Calculated properties

NiAl(110) with 1.1 F per nm² on its terrace, etch step *AlF2 + *F → AlF3(g) (the Al is an adatom, and takes F from the terrace), 0.92 nm² cell by RPBE//r2SCAN+rVV10 (remark: not checked against measurements; another form of the site takes a further ligand with no barrier) → reaction energy (to the separated products) 0.48 eV, reaction energy (to the adsorbed products, before desorption) -0.18 eV, reaction energy (to the adsorbed product in its lowest form found) -0.67 eV
Ru(0001) slab with adsorbed atomic Zn by detailed balance with unit sticking on RPBE//rev-vdW-DF2 (remark: the same calculation in rev-vdW-DF2 missed its lab check on binding energies) → log10 of the desorption rate constant in s⁻¹ (200 °C) 1.7, log10 of the desorption rate constant in s⁻¹ (300 °C) 3.8, log10 of the desorption rate constant in s⁻¹ (400 °C) 5.2
amorphous Al$_{2}$O$_{3}$ with 7.2×10¹⁴ F atoms/cm², reaction Al(OCH3)2* + F* → Al vacancy + AlF(OCH3)2(g) at a top Al atom (originally bonded to 2 O and 2 F), surface area of 1.11 nm² per cell by r2SCAN+rVV10 (remark: not checked against measurements; one patch of a glass that a learned potential made; the surface is metastable, as it has a lower form) → desorption energy of the etch product 3.67 eV
bare (100) face of Al, recoil ejection of Al from the surface, kick 25° from the outward normal at a random open azimuth to the Al atom, which has 8 Al-Al bonds to the surface and is outermost, 1.27 nm² cell at 0 K, one trajectory after a recoil of 5.666 eV by r2SCAN molecular dynamics → rise of the Al (at 77.48 fs) 3.56 Å, rise of the Al (at 95.29 fs) 4.05 Å, rise of the Al (at 117.26 fs) 4.53 Å, rise of the Al (at 145.65 fs) 5.03 Å
a-Ta$_{2}$O$_{5}$ with an OH site density of 4.7 sites/nm², reaction O-H* + HfI4 → O-HfI3* + HI, A = 1.27 nm², P = 10 Pa by transition-state theory on HSE06-D3(BJ)//r2SCAN+rVV10 (remark: r2SCAN+rVV10 missed its lab check on sticking probabilities; includes a surface proton's move; one patch of a glass that a learned potential made; the slab has a lower form) → log10 of the net rate per site in s⁻¹, ignoring competing reactions (150 °C) 2.6, log10 of the net rate per site in s⁻¹, ignoring competing reactions (250 °C) 3.8, log10 of the net rate per site in s⁻¹, ignoring competing reactions (350 °C) 3.9, log10 of the net rate per site in s⁻¹, ignoring competing reactions (450 °C) 3.9
e + AlCl(AsH₃) → Cl + Al(AsH₃)+ + 2e (dissociative ionization, gas phase) by CCSD(T)//ωB97X-D3(BJ) (remark: not checked against measurements) → thermochemical threshold energy at 0 K 10.46 eV
gas-phase dissociation TiCp2Cl2⁻ → TiCpCl2⁻ + Cp by ωB97M-V//ωB97X-D3(BJ) (remark: not checked against measurements) → dissociation energy at 0 K 2.69 eV
4H-SiC [P63mc], B on C's site, 4H polytype, charge +1, spin 1, on the quasi-cubic site of C, about Cs symmetry, nucleus: C with 4 Si at 1.89 to 1.90 Å, 3.08 Å from the atom with the most spin, mean of 2 alike by DD-PBE0 on HSE06 geometries (remark: the ground state is unsure) → isotropic ¹³C hyperfine coupling a 5.55 MHz, axial ¹³C hyperfine coupling b (A∥ = a + 2b) 4.91 MHz, net spin on the atom (in its Voronoi cell) 0.103 electrons
Co(0001) (clean surface), Mo atom (in MoO2; bonded to 2 O, and to 3 Co of the surface) of the adsorbed product of the step MoO2Cl* → MoO2* + Cl* (earlier: MoO2Cl2 dissociates at its bond to Cl), adsorption density 1.19 nm⁻² by PBEsol ΔSCF on r2SCAN+rVV10 geometries (remark: its lab check passed, but had no case like this; its calibration, in a metal, may not carry over; the product may have lower forms; less sure for a transition metal in a compound) → core-level Mo 3d5/2 binding energy (from the Fermi level, calibrated to one measured line) 228.45 eV
gas-phase dissociation AsHPh → AsPh + H by CCSD(T)//ωB97X-D3(BJ) (remark: not checked against measurements) → bond dissociation energy at 0 K 2.89 eV
Hf$_{0.5}$Zr$_{0.5}$O$_{2}$ in the polar orthorhombic Pca2_1 structure with Y replacing 3.12% and Sc replacing 3.12% of the cations, charge-balanced by vacancies on 1.56% of the O sites, σ = 0, one Hf$_{15}$Zr$_{15}$YScO$_{63}$ SQS supercell, coherent polarization reversal with polar/spacer layer exchange by r2SCAN+rVV10 (remark: not checked against measurements; the band's highest image may be no saddle; another path to the same state is lower) → switching barrier 105.7 meV per formula unit
bilayer of WSSe (S-W-Se from the bottom) in AbA BaB stacking, stacking sequence read from the bottom up, capital letters denote anions by r2SCAN+rVV10 → interlayer spacing between the facing atomic planes 3.202 Å, interlayer shear mode of rigid layers 15.8 cm-1, interlayer breathing mode of rigid layers 27.8 cm-1
Ge(111) surface covered with adsorbed hydrogen, reaction PH3(g) + H* → PH2* + H2(g) (exchange with a surface group; the two bonds swap partners) at a surface Ge atom, A = 1.25 nm² per surface cell by HSE06-D3(BJ)//r2SCAN+rVV10 with a CCSD(T) cluster correction (remark: not checked against measurements) → adsorption energy before reaction (negative if bound) -0.19 eV, reaction energy (from the separated reactants to the separated products) -0.37 eV, reaction energy (from the separated reactants to the adsorbed products, before desorption) -0.43 eV, desorption energy of the gaseous product 0.05 eV
surface decomposition of CH$_{2}$CCH* to CHCCH* + H* on the Si termination of CoSi$_{2}$(111) by optB88-vdW//rev-vdW-DF2 (remark: not checked against measurements) → reaction energy (each species adsorbed separately) 0.50 eV
wurtzite-type GaN with gadolinium substituted on 50% of the cation sites, fully relaxed Ga$_{24}$Gd$_{24}$N$_{48}$ supercell, one special quasi-random structure by DFT-HSE06 (remark: not checked against measurements) → longitudinal sound speed along c at open circuit 5.30 km/s
H-passivated Si(100)-2×1 with each dimer atom bonded to one H, inhibitor layer of butanal (bound by butanal + H* → C4H9O*), A = 1.18 nm² per cell by HSE06-D3(BJ)//r2SCAN+rVV10 (remark: r2SCAN+rVV10 missed its lab check on layers' densities and losses; this layer may not form) → saturation coverage (until sites run out or further molecules gain over 0.5 eV less than the first) 5.9 molecules per nm²
SiO$_{2}$(101) surface (α-cristobalite) bearing 4.9 OH/nm² as single silanols, reaction O-Mo(NtBu)2(NMe2)* + H2S → O-Mo(NtBu)2(SH)* + HNMe2 (co-reactant's ligand exchange; following O-H* + Mo(NtBu)2(NMe2)2 → O-Mo(NtBu)2(NMe2)* + HNMe2; the grafted Mo is bonded to one O of the surface), A = 1.63 nm² per surface cell by transition-state theory on ωB97M-V//r2SCAN+rVV10 (remark: r2SCAN+rVV10 missed its lab check on barriers; the products lie above the transition state) → log10 of the rate constant of crossing the barrier in s⁻¹ (from an intermediate, 300 °C) 6.0, log10 of the rate constant of crossing the barrier in s⁻¹ (from an intermediate, 400 °C) 6.9
copper [Fm$\bar{3}$m], slip by 1/6[11-2] on (111), twinning slip on the layer neighbouring an intrinsic stacking fault by DFT-r2SCAN (remark: not checked against measurements) → unstable stacking fault energy (relaxed only along the normal, relative to the perfect crystal) 213 mJ/m², fraction of the slip at the energy's maximum (relaxed only along the normal) 0.5, greatest restoring stress (relaxed only along the normal) 3.50 GPa, fault energy after the whole slip (relaxed only along the normal, relative to the perfect crystal) 50.9 mJ/m²
copper incorporated at one Si lattice site 5.1 Å beneath the PtSi(011) surface (Si-terminated), indexed with b < a < c by rev-vdW-DF2 (remark: this method missed its lab check on pure metals) → substitution energy (Cu taken from solid Cu, Si returned to solid Si) 0.55 eV
4-layer stack of BN in Ab Bc Ca Ac stacking, stacking sequence read from the bottom up, capital letters denote anions by rev-vdW-DF2 with spin-orbit coupling (remark: not checked against measurements) → mean electrostatic potential at layer 2's atoms minus layer 1's (from the bottom) 162.7 mV, mean electrostatic potential at layer 3's atoms minus layer 2's (from the bottom) 139.2 mV, mean electrostatic potential at layer 4's atoms minus layer 3's (from the bottom) -24.0 mV
the bcc Mo(110) / about 10 Å of melt-quenched W2N / bcc Mo(110) junction, the lowest in energy of 3 small samples, listed from the bottom up, close-packed rows parallel by r2SCAN + Landauer transport (remark: this method missed its lab check on sharp joins of pure metals; a learned potential made the glass; the film has reacted with the leads) → specific resistance 3.10 fΩ m², mean electron reflection probability 78.2 %, Landauer conductance per area 0.2522 ×10¹⁵ S/m²
wurtzite GaN alloyed with Mg and Zr at 8.33% and 8.33% of the cation sites, respectively, (0001) film, +2% epitaxial strain, one Ga$_{40}$Mg$_{4}$Zr$_{4}$N$_{48}$ SQS supercell by r2SCAN+rVV10 → volume per cation site 24.11 Å³, c/a ratio 1.554, mean internal parameter u 0.3870, mean in-plane stress (positive if tensile) 7.2 GPa
isolated neutral H–Ag atom pair, lowest state found, E(AB) − E(A) − E(B) by scalar-relativistic r2SCAN (remark: not checked against measurements) → interaction energy (1.2 Å apart) -0.475 eV, interaction energy (1.3 Å apart) -1.523 eV
(110)-oriented ZnF$_{2}$ surface, reaction Zn* + 2 F* + 2 H(Me2amd)(g) → Zn vacancy + Zn(Me2amd)2(g) + 2 HF(g) (Me2amd = N,N'-dimethylacetamidinate) at a top Zn atom (originally bonded to 5 F), surface area of 1.65 nm² per cell by ωB97M-V//r2SCAN+rVV10 (remark: r2SCAN+rVV10 missed its lab check on which materials etch) → overall reaction energy per atom removed 3.82 eV